DFT results

- tetragonal copper tin oxide CuSnO$_{2}$ (space group P4/nmm): PBE+D3(BJ) enthalpy of formation -0.87 eV atom⁻¹
- trigonal Ga$_{4}$AlBN$_{6}$ (space group P3m1): GGA-PBEsol enthalpy of formation -0.66 eV atom⁻¹
- hexagonal niobium vanadium nitride NbVN$_{2}$ (space group P$\bar{6}$), +3% biaxial strain in the (0001) plane, other dimensions held: revPBE DOS within ~0.4 eV of E$_{F}$ 0.207 states/eV per atom
- Ba4CrW2O12 (space group R-3m): PBE+U largest on-site spin moment 2.160 μ_B
- monoclinic Sn$_{2}$SiC$_{3}$ (space group Cm): GGA-PBE (remark: doubtful: it includes the strain energy of another functional's geometry) enthalpy of formation 0.49 eV atom⁻¹
- tetragonal neodymium copper oxide Nd$_{2}$CuO$_{4}$ (space group I4/mmm), -1.5% uniaxial strain along [001]: LDA mean lateral strain ε$_{lat}$ 0.266 %
- rhombohedral Sn$_{3}$GeTe$_{4}$ (space group R3m), -1.2% uniaxial strain along [11-20]: GGA-PBEsol cell volume per atom 30.2 Å³ per atom
- cadmium chloride CdCl$_{2}$, atomically thin sheet: SevenNet-0+D3(BJ) (machine-learned potential) lowest zone-center optical phonon frequency (negative if imaginary) 111.0 1/cm
- rock-salt TiC (space group Fm-3m): GGA-PBEsol DOS within ~0.2 eV of E$_{F}$ 0.153 states/eV per atom, Fermi velocity averaged over the Fermi surface 5.618 10⁵ m/s
- hexagonal Mg$_{6}$LuSc intermetallic (space group P$\bar{6}$m2): r²SCAN (remark: doubtful: it includes the strain energy of another functional's geometry) enthalpy of formation -0.03 eV atom⁻¹
- cubic indium gallium nitride In$_{3}$GaN$_{4}$ (space group P$\bar{4}$3m): GGA-PBEsol lattice parameter a 4.864 Å, theoretical density 6.785 g/cc, average nearest-neighbor distance ⟨d$_{NN}$⟩ 2.042 Å, distance from nitrogen to the closest atom in its first coordination shell 1.975 Å, longest center-to-vertex distance in the N coordination polyhedron 2.154 Å
- MgCd5Te6 (space group P3m1): GGA-PBEsol theoretical density 5.493 g/cc, average nearest-neighbor distance ⟨d$_{NN}$⟩ 2.805 Å, lattice parameter a 4.581 Å, length of lattice vector c 22.49 Å, Te-site bond length averaged over the 4 nearest neighbours 2.807 Å
- monoclinic Ag$_{2}$GeO$_{2}$ (space group C2/c), +2% uniaxial strain along [001]: GGA-PBEsol hole effective mass (harmonic mean over directions) 0.837 mₑ, strain energy 1.608 meV atom⁻¹, stress along the uniaxial loading direction (positive for tension) 1.867 GPa
- HfMoCN (space group P3m1), +3% biaxial strain in the (0001) plane: GGA-PBEsol strain along the (0001) plane normal -1.781 %
- 2H-AlN: GW (G₀W₀@PBE) calculated smallest direct gap 5.582 eV; vs experiment: band gap = 6.2 eV (2H, direct)
- trigonal indium aluminum nitride InAlN$_{2}$ (space group P3m1), -1% biaxial strain in the (11-20) plane: GGA-PBEsol strain along the (11$\bar{2}$0) plane normal 0.825 %